Computed values

Compound & Space group & Case & Theory & Result & measured \\
\hline
CoPd5Cl2 & - & sheet & r²SCAN & work function 5.9 eV & - \\
cubic potassium hexahydridoplatinate (K$_{2}$PtH$_{6}$) & Fm$\bar{3}$m & - & GGA-PBE & minimum optical phonon frequency ω$_{min}$ at the Γ point (imaginary modes negative) 102.5 cm-1; direction-averaged optical dielectric constant 2.742 & - \\
hexagonal GeSiO$_{4}$ & P6$_{3}$ & under an applied pressure of 6 GPa & GGA-PBE & directional harmonic mean hole mass ⟨1/m$_{h}$*⟩⁻¹ 2.047 m0 & - \\
trigonal Mn$_{4}$Nb$_{2}$O$_{9}$ (manganese niobium oxide) & P$\bar{3}$c1 & - & r²SCAN & largest local magnetic moment (spin contribution) 4.490 μ_B & ordered moment 5 μB (ordered corundum, for Mn) \\